4H-silicon carbide, point defect Pd(Si), 4H polytype, charge -2, spin 1, on the hexagonal site of Si, about C3v symmetry, nucleus: Si with 4 C at 1.80 to 1.90 Å, 3.08 Å from the atom with the most spin, mean of 3 alike by HSE (remark: the ground state is unsure) => net spin within the atom's Voronoi cell 0.009 electrons, PAW-sphere s spin population of the atom 0.002 electrons, spin-up minus spin-down p occupation in the atom's PAW sphere 0.003 electrons, d-orbital spin population in the atom's PAW sphere 0.001 electrons
monoclinic hafnia (No. 14), Zr(Hf)–Cu(i) pair, charge 0, spin 1/2, about C1 symmetry, nucleus: Cu with 3 O at 1.95 to 2.19 Å, 1 Zr at 2.55 Å and 3 Hf at 2.63 to 2.74 Å, part of the defect, 2.55 Å from the atom with the most spin by PBEsol on HSE06 geometries (remark: this charge is never the stable one) => net spin within the atom's Voronoi cell 0.240 electrons
anatase TiO2 (I41/amd), Ni on Ti's site, charge -1, spin 1/2, about D2d symmetry, nucleus: Ti with 6 O at 1.93 to 2.03 Å, 2.99 Å from the atom with the most spin, mean of 4 alike by DD-PBE0 on HSE06 geometries => net spin within the atom's Voronoi cell 0.002 electrons
monoclinic zirconium dioxide, Cl(O)–Nb(Zr) pair, charge +1, spin 1/2, on the O site with 3 Zr at a mean 2.09 Å, about C1 symmetry, nucleus: Cl with 1 Nb at 2.37 Å, 2 Zr at 2.45 to 2.62 Å and 3 O at 2.63 to 2.70 Å, part of the defect, 2.37 Å from the atom with the most spin by r2SCAN on HSE06 geometries => net spin within the atom's Voronoi cell 0.025 electrons
zinc-blende Si0.5Ge0.5 (No. 216), point defect Ag(Si), an ordered alloy, charge +1, spin 1, about Cs symmetry, nucleus: Si with 4 Ge at 2.37 to 2.40 Å, 4.72 Å from the atom with the most spin, mean of 2 alike by PBEsol on HSE06 geometries => net spin within the atom's Voronoi cell 0.036 electrons
diamond cubic silicon, Pt(Si)–Sn(Si) pair, charge -1, spin 1/2, about C1 symmetry, nucleus: Si with 1 Pt at 2.31 Å and 3 Si at 2.33 to 2.37 Å, 2.31 Å from the atom with the most spin by HSE (remark: sensitive to the k-mesh) => net spin within the atom's Voronoi cell 0.172 electrons, PAW-sphere s spin population of the atom 0.014 electrons, spin-up minus spin-down p occupation in the atom's PAW sphere 0.057 electrons, d-orbital spin population in the atom's PAW sphere 0.001 electrons
HfZrO4 (Pc), W on Hf's site next to a vacancy of O, polar orthorhombic phase, Hf and Zr in alternate (001) planes, charge 0, spin 1, on the O site with 2 Hf and 2 Zr at a mean 2.19 Å, about C1 symmetry, nucleus: Zr with 6 O at 2.07 to 2.21 Å, 3.33 Å from the atom with the most spin by PBEsol on HSE06 geometries => net spin within the atom's Voronoi cell 0.009 electrons
wurtzite AlN (P63mc), Y on Al's site next to interstitial N, charge +2, spin 1/2, about C1 symmetry, nucleus: Y with 6 N at 2.11 to 3.10 Å, part of the defect, 2.35 Å from the atom with the most spin by PBEsol on HSE06 geometries => net spin within the atom's Voronoi cell 0.015 electrons
wurtzite GaN (P63mc), Mn on Ga's site next to P on N's site, charge +1, spin 3/2, about Cs symmetry, nucleus: Ga with 4 N at 1.92 to 1.98 Å, 2.89 Å from the atom with the most spin, mean of 2 alike by PBEsol on HSE06 geometries => net spin within the atom's Voronoi cell 0.009 electrons
beta-silicon nitride, vanadium substitutional on Si, charge 0, spin 1/2, about Cs symmetry, nucleus: Si with 4 N at 1.72 to 1.74 Å, 3.05 Å from the atom with the most spin, mean of 2 alike by PBEsol on HSE06 geometries => net spin within the atom's Voronoi cell 0.008 electrons
theta-aluminum oxide, point defect Hf(Al), charge 0, spin 1/2, on the Al site with 6 O at a mean 1.93 Å, about Cs symmetry, nucleus: Hf with 6 O at 2.04 to 2.25 Å, part of the defect and with the most spin by r2SCAN on HSE06 geometries => net spin within the atom's Voronoi cell 0.420 electrons
HfSiO4 (I41/amd), Si on Hf's site next to Si on Hf's site, charge +1, spin 1/2, about C1 symmetry, nucleus: Hf with 8 O at 2.11 to 2.28 Å, 4.55 Å from the atom with the most spin by r2SCAN on HSE06 geometries => net spin within the atom's Voronoi cell -0.001 electrons
A-type lanthana, Al(La)–V(O) pair, charge +1, spin 1/2, on the O site with 6 La at a mean 2.73 Å, about Cs symmetry, nucleus: La with 6 O at 2.32 to 2.70 Å, 4.15 Å from the atom with the most spin, mean of 2 alike by HSE => net spin within the atom's Voronoi cell 0.103 electrons, PAW-sphere s spin population of the atom 0.002 electrons, spin-up minus spin-down p occupation in the atom's PAW sphere 0.007 electrons, d-orbital spin population in the atom's PAW sphere 0.013 electrons, f-electron spin density integrated over the atomic PAW sphere 0.005 electrons
C (Fd-3m), Mg on C's site next to N on C's site, charge 0, spin 1/2, about Cs symmetry, nucleus: C with 4 C at 1.48 to 1.55 Å, 1.48 Å from the atom with the most spin by r2SCAN on HSE06 geometries => net spin within the atom's Voronoi cell -0.001 electrons
wurtzite ZnO (P63mc), Cu on Zn's site next to In on Zn's site, charge +1, spin 1/2, about C1 symmetry, nucleus: Cu with 4 O at 1.91 to 2.14 Å, part of the defect and with the most spin by HSE => net spin within the atom's Voronoi cell 0.792 electrons, PAW-sphere s spin population of the atom 0.007 electrons, spin-up minus spin-down p occupation in the atom's PAW sphere 0.008 electrons, d-orbital spin population in the atom's PAW sphere 0.767 electrons
cubic yttria, point defect Sc(Y), charge +1, spin 1/2, on the Y site with 6 O at a mean 2.28 Å, about C1 symmetry, nucleus: Sc with 6 O at 2.07 to 2.29 Å, part of the defect, 2.29 Å from the atom with the most spin by r2SCAN on HSE06 geometries => net spin within the atom's Voronoi cell -0.011 electrons